Computed values

TASK on r2SCAN geometries run on Zn₂SnO₄ (P₄₁₂₂) with 12.5% W substitution for Sn (1.5×10²¹ cm⁻³), periodically doped with neutral impurities, r2SCAN cell parameters from before doping, excluding SOC (remark: not checked against measurements) finished: mean energy of the majority-spin W d level in the conduction band above the valence band edge = 3.93 eV, onset of the majority-spin W d-derived states in the conduction band above the VBM = 3.73 eV, E_top − E_VBM of the majority-spin W d resonance in the conduction band = 4.04 eV, filling fraction of the majority-spin W d state in the conduction band = 0.0 %, localisation on the W atom of the majority-spin W d band in the conduction band = 73 %